Computed values

According to r²SCAN, a carbon–lithium defect pair (C_O–Li_Ga) in beta-Ga2O3 (charge +2, at a 6-fold site of Ga, 3-fold site of O and a 4-fold site of O, C1 symmetry, local vibrational mode: the highest of 3, mainly a stretch of O-C) (remark: its lab check passed, but had no case like this; the structure may be metastable in r2SCAN) has a harmonic vibrational frequency shift on substituting ¹³C for the defect's ¹²C of -34.7 cm⁻¹ and a ¹⁶O → ¹⁸O isotope shift of the harmonic frequency for an O atom 1.28 Å from the defect C atom of -18.7 cm⁻¹. At the PBEsol on HSE06 geometries level, a hafnium–lanthanum defect pair (Hf_Zr–La_Zr) in m-O2Zr (charge 0, spin 1/2, about C1 symmetry, nucleus: Zr with 7 O at 2.01 to 2.35 Å, 2.12 Å from the atom with the most spin) (remark: a lower, rearranged state exists) shows a quadrupole interaction constant eQV_zz/h for zirconium-91 of -43.2 MHz and a Voronoi atomic spin population ρ of -0.010 electrons. At the r²SCAN level, an O atom (bonded to 1 Ga and 2 Zn; 3.04 Å from the defect) at an O vacancy (charge +2; the missing O was bonded to 1 In and 2 Zn; nearest metals Zn at 1.9 Å, Zn at 2.2 Å, Zn at 2.6 Å, In at 3.0 Å and In at 3.4 Å) in a-In–Ga–Zn–O with cation ratio In:Ga:Zn = 1:1:4 (remark: not checked against measurements; a learned potential made the glass; without the cell's charged background, about 0.2 eV higher per unit of positive charge; with the core hole its sign may differ) shows an O 1s binding energy shift in the initial-state approximation, relative to the O mean in the pristine film of -0.62 eV and an initial-state O 1s core-level shift (CLS) from the same atom's binding energy in the pristine structure of -0.14 eV. According to optB88-vdW//rev-vdW-DF2, the reaction NiCp(NO)* → Ni(Cp)* + NO* on Ni/Si-terminated NiSi(111) precovered with 1.9 (Cp) per nm² (lateral cell area: 1.54 nm²) (remark: the same calculation in rev-vdW-DF2 missed its lab check on clean surfaces' barriers; the clean surface's cell may differ in width) has a difference in gas-referenced transition-state energy between the covered and clean surfaces (covered − clean) of 0.20 eV. According to HSE06 on r2SCAN geometries, an O atom (bonded to 3 Ga; 2.99 Å from the defect) at an O vacancy with one H 2.1 Å away (charge -1; as H on metal; the missing O was bonded to 1 In and 2 Ga; the metals nearest to the vacant site are Ga at 1.4 Å, In at 1.7 Å, Ga at 2.5 Å, Ga at 3.4 Å and Ga at 3.4 Å) in a-In-Ga-O (cation ratio In:Ga = 1:1) (remark: such values missed their lab check; a learned potential made the glass; the structure isn't a minimum in HSE06; metals trap two of the electrons, and in HSE06 such forms are almost never as stable as charge +1) has a C_Q(¹⁷O) of 6.60 MHz. At the PBEsol ΔSCF on r2SCAN+rVV10 geometries level, a surface F atom (bonded to Hf; 0.5 Å below the adsorbate-free surface's top heavy atom) beside intact adsorbed SiHMe3 on surface-fluorinated (-111)-oriented monoclinic HfO2 (fluorine areal density 18.3 nm⁻²) (surface concentration Γ = 0.76 nm⁻²) (remark: its lab check passed, but had no case like this; the surface is metastable, as it has a lower form; a bond of the surface opens) shows a BE(F 1s) relative to E_vac of the surface prior to adsorption (single-line experimental calibration) of 691.10 eV. At the r²SCAN level, lanthanum diffusion by exchange with a vacancy in cubic AlRh (space group Pm-3m) (replacing rhodium, with a rhodium-site vacancy as its partner) shows a lanthanum Bader net charge in the minimum-energy state of 0.82 e, a magnetic moment of the lanthanum atom in the minimum-energy configuration of 0 μ_B, a relaxation volume in the lowest-energy state of 17.8 Å3, a shortest La-Al distance in the lowest-energy state of 2.77 Å and a shortest La-Rh distance in the lowest-energy state of 2.81 Å. At the DD-RSH-CAM level, a silver substitutional on boron (Ag_B) in monoclinic Al7BN8 (space group Cm) (alloy with an ordered atomic arrangement) (remark: a charge may not be stable; the carriers may be the host's own) shows a lowest thermodynamically stable charge state of -4 e. At the HSE06 level, a boron–yttrium defect pair (B_Al–Y_Al) in 2H-AlN (charge -1, spin 1/2, about Cs symmetry, nucleus: Al with 4 N at 1.88 to 1.92 Å and 1 B at 2.39 Å, 2.39 Å from the atom with the most spin, mean of 2 alike) (remark: the isotropic part lacks core polarization) shows an isotropic hyperfine parameter a for ²⁷Al of -9.15 MHz and a ²⁷Al anisotropic hyperfine constant b (A∥ = a + 2b) of 7.66 MHz. At the PBEsol level, the band of the antisymmetric C-H stretch of CH3 bonded to N (the 3rd highest in wavenumber of 3 such; one mode per cell) at the reacting site after the step Ta(NMe2)5 → Ta(NMe2)4* + NMe2* on bare Ru(0001) (1.0 nm² cell) (remark: another conformer than in r2SCAN+rVV10; the product may have lower forms) shows an average interatomic distance in the bonds that stretch of 1.115 Å. At the rev-vdW-DF2 level, the activated complex for fluorine diffusion into the (0001) face of Ti5Si3 terminated by silicon and titanium (F areal density 2.1 × 10¹⁴ cm⁻², lowest-energy subsurface site no deeper than 2.15 Å ↔ lowest-energy site at 2.15–4.3 Å depth) shows a signed vertical distance of F above the clean slab's top atoms of -2.49 Å, a F–Ti NN distance of 2.00 Å and a net Bader charge of F of -0.85 e. According to PBEsol, a random distribution of W on the Al sublattice of cubic AlNi (space group Pm-3m) (defect-to-lattice-site ratio 11.8:100, corresponding to 24% of the aluminum positions) has a d_min(W–W) of 2.50 Å, a minimum W–Al nearest-neighbor distance of 2.77 Å, a minimum W–Ni nearest-neighbor distance of 2.33 Å, a d_min(Al–Al) of 2.72 Å, a minimum Al–Ni nearest-neighbor distance of 2.30 Å and a d_min(Ni–Ni) of 2.55 Å.